DFT results

Task: estimate the DFT (r2SCAN) result for LuPd2Si (Pnma).
Answer: abs. cross section per particle volume (small sphere in water, 400–700 nm) 17 μm²/μm³ and abs. cross section per particle volume (small sphere in water, 700–1350 nm) 5.1 μm²/μm³

Task: estimate the DFT (r2SCAN) result for Ti3FeRu4 (P4/mmm).
Answer: shear elastic modulus 115 GPa, tensile modulus 295 GPa, Poisson's ratio σ 0.29, mass per unit volume 8.87 g/cm^3, bulk modulus of elasticity 229 GPa and elastic anisotropy index Aᵁ 0.18

Q: What does DFT (r2SCAN) give for Mg2PdSn2 (C2/m, monoclinic)?
A: The lightness (L*) is 81, the a* is -1, the colour coordinate b* is -2 and the CIELAB chroma C* is 3.

Task: estimate the DFT (r2SCAN) result for CaPbMo2O8 (P-3m1, trigonal).
Answer: electron effective mass 1.70 mₑ